When Na₂Au (space group #140) (r2SCAN-relaxed structure) is calculated with GGA-PBEsol, the mean Fermi velocity is 10.7 ×10⁵ m/s.
We ran HSE on LiSn (space group #10) (after r2SCAN structural relaxation, unit cell with b < a < c) and found that its mean Fermi velocity is 13.0 ×10⁵ m/s.
When β-TiCu₄ (after r2SCAN structural relaxation, unit cell with b < a < c) is calculated with HSE, the mean Fermi velocity is 4.45 ×10⁵ m/s.
When SrPdCd2 (space group Cmcm) (r2SCAN structure, axes a < c < b) is calculated with HSE, the mean Fermi velocity is 7.55 ×10⁵ m/s.
When YPt₂In (space group #194) (r2SCAN-relaxed structure) is calculated with GGA-PBEsol, the mean Fermi velocity is 5.96 ×10⁵ m/s.
When Ti₂CdC (space group #194) (r2SCAN-relaxed structure) is calculated with LAK, the mean Fermi velocity is 5.25 ×10⁵ m/s.
We ran LAK on bcc Ba (r2SCAN-relaxed structure) (remark: the structure isn't fully relaxed) and found that its mean Fermi velocity is 4.43 ×10⁵ m/s.
When YCoC2 (space group Amm2) (r2SCAN structure, axes a < b < c) is calculated with r²SCAN, the mean Fermi velocity is 2.67 ×10⁵ m/s.
We ran r2SCAN + spin-orbit coupling on SrPtAs (space group #194) (r2SCAN-relaxed structure) and found that its mean Fermi velocity is 7.05 ×10⁵ m/s.
We ran GGA-PBEsol on La₂InSi₂ (space group #55) (r2SCAN-optimized geometry with lattice parameters c < a < b) and found that its mean Fermi velocity is 4.09 ×10⁵ m/s.
When Li₂CuSn₂ (space group #141) (r2SCAN-relaxed structure) is calculated with LAK, the mean Fermi velocity is 9.15 ×10⁵ m/s.
When YPd3S4 (space group Pm-3n) (r2SCAN structure) is calculated with r²SCAN, the mean Fermi velocity is 3.59 ×10⁵ m/s.
We ran GGA-PBEsol on Mo₂SbS₂ (space group #11) (after r2SCAN structural relaxation, unit cell with b < a < c) and found that its mean Fermi velocity is 3.92 ×10⁵ m/s.
We ran GGA-PBEsol on Ni₅Ge₃ (space group #15) (r2SCAN-relaxed structure, c < b < a) and found that its mean Fermi velocity is 3.30 ×10⁵ m/s.
We ran r2SCAN + spin-orbit coupling on Ca₂Pt₂Ge (space group #15) (r2SCAN-relaxed structure, b < c < a) and found that its mean Fermi velocity is 4.48 ×10⁵ m/s.
We ran r²SCAN on Pd5CdSe (space group P4/mmm) (r2SCAN structure) and found that its mean Fermi velocity is 4.93 ×10⁵ m/s.
We ran LAK on Ni2In3 (space group P-3m1) (r2SCAN structure) and found that its mean Fermi velocity is 8.06 ×10⁵ m/s.
We ran HSE on Rh3In2S2 (space group R-3m) (r2SCAN structure) and found that its mean Fermi velocity is 5.03 ×10⁵ m/s.
We ran r²SCAN on MnP-type PdSi (space group Pnma) (r2SCAN structure, axes b < a < c) and found that its mean Fermi velocity is 8.40 ×10⁵ m/s.
We ran HSE on MoP4 (space group C2/c) (r2SCAN structure, axes a < c < b) (remark: its Fermi surface is small, so slight doping could change this greatly; this method found a gap on its coarse mesh, which may be false) and found that its mean Fermi velocity is 2.40 ×10⁵ m/s.
When BaAu2Sb2 (space group P21/m) (r2SCAN structure, axes b < a < c) is calculated with GGA-PBEsol (remark: without dispersion, so weakly bound layers or chains may lie too far apart), the mean Fermi velocity is 6.88 ×10⁵ m/s.
We ran HSE on Ni₁₃Ga₉ (space group #12) (r2SCAN-relaxed structure, b < c < a) and found that its mean Fermi velocity is 4.56 ×10⁵ m/s.
When ScRhSi (space group Pnma) (r2SCAN structure, axes b < a < c) is calculated with GGA-PBEsol, the mean Fermi velocity is 3.46 ×10⁵ m/s.
We ran GGA-PBEsol on Pd₅AgP (space group #123) (r2SCAN-relaxed structure) and found that its mean Fermi velocity is 6.01 ×10⁵ m/s.